First-principles data

formula & system & method & remark & result \\
\hline
H-covered Si(110) & band of the bend of SiH bonded to three Si (4 modes per cell) at the reacting site before the step H* + H* → H2(g) (at two bonded surface atoms (Si-H and Si-H)), 1.3 nm² cell & DFT-PBEsol & not checked against measurements; rough, from few k-points & infrared intensity (per cell, summed over both in-plane directions) 1100 km/mol \\
hydroxyl-terminated monoclinic HfO$_{2}$($\bar{1}$11) with 2.3 terminal and 2.3 bridged OH per nm² & band of the rock of CH2 bonded to C and S (mixed with the rock of CH3 bonded to C; one mode per cell) at the reacting site after the step OH* + EtSH → SEt* + H2O, 1.3 nm² cell & rev-vdW-DF2 & not checked against measurements; the product may have lower forms & infrared intensity (per cell, field normal to the surface) 2.5 km/mol \\
H/Ge(100)-(2×1) at 1 ML coverage (one H on each dimerized Ge) & band of the Ge-Si stretch of Si bonded to three C and Ge (mixed with the motion of the slab's own bonds; one mode per cell) at the reacting site after the step Ge-H* + SiMe3(NMe2) → Ge-SiMe3* + HNMe2, 1.3 nm² cell & DFT-PBEsol & not checked against measurements; the product may have lower forms & infrared intensity (per cell, field normal to the surface) 2.1 km/mol \\
β-Si$_{3}$N$_{4}$(0001) with surface densities of 6.0 nm⁻² for NH$_{2}$ and 6.0 nm⁻² for NH & band of the bend of NH bonded to Hf and Si (one mode per cell) at the reacting site after the step N-H* + Hf(MeCp)2Me(OMe) → N-Hf(MeCp)2(OMe)* + CH4, 1.5 nm² cell & DFT-PBEsol & not checked against measurements; the product may have lower forms; rough, from few k-points & infrared intensity (per cell, summed over both in-plane directions) 82 km/mol \\
a-SiO$_{2}$ surface at a coverage of 4.1 OH/nm² & band of the Si-O stretch of O bonded to Hf and Si (the lower in wavenumber of 2 such; one mode per cell) at the reacting site after the step O-H* + O-Hf(NEtMe)3* → (O)2Hf(NEtMe)2* + HNEtMe (earlier: Hf(NEtMe)4 binds at O-H and loses NEtMe as HNEtMe), 1.5 nm² cell & rev-vdW-DF2 & not checked against measurements; one small patch, and a learned potential made the glass; the product may have lower forms & infrared intensity (per cell, field normal to the surface) 0.0 km/mol \\
hydroxylated alpha-Al$_{2}$O$_{3}$ (0001) carrying 15.3 × 10¹⁴ bridging OH/cm² & band of the rock of CH3 bonded to O (6 modes per cell) at the reacting site after the step O-H* + Hf(OMe)4 → O-Hf(OMe)3* + MeOH, 1.4 nm² cell & r²SCAN+rVV10 & not checked against measurements; the product may have lower forms & infrared intensity (per cell, field normal to the surface) 13 km/mol \\
bare Cu(111) surface & band of the antisymmetric C-H stretch of CH3 bonded to C (mixed with the antisymmetric C-H stretch of CH2 bonded to C and S; the lower in wavenumber of 2 such; one mode per cell) at the reacting site after the step EtSH → SEt* + H* (EtSH dissociates at a bond to H), 0.9 nm² cell & DFT-PBEsol & not checked against measurements; the product may have lower forms & infrared intensity (per cell, field normal to the surface) 2.5 km/mol \\
(10$\bar{1}$0) face of GaN whose topmost Ga atoms each carry one NH$_{2}$ and whose topmost N atoms each carry one H & band of the symmetric N-H stretch of weakly hydrogen-bonded NH2 bonded to Ga (6 modes per cell), 1.0 nm² cell & rev-vdW-DF2 & not checked against measurements & infrared intensity (per cell, field normal to the surface) 0.0 km/mol \\
(10$\bar{1}$0) face of AlN whose topmost Al atoms each carry one NH$_{2}$ and whose topmost N atoms each carry one H & band of the umbrella of CH3 bonded to N (3 modes per cell) at the reacting site after the step N-H* + Hf(NEtMe)4 → N-Hf(NEtMe)3* + HNEtMe, 0.9 nm² cell & r²SCAN+rVV10 & not checked against measurements; noisy force constants; the product may have lower forms & infrared intensity (per cell, field normal to the surface) 0.1 km/mol \\